Calculated properties

Cd3HgS4 (space group Amm2)
functional: DD-PBE0
theoretical bandgap: 1.62 eV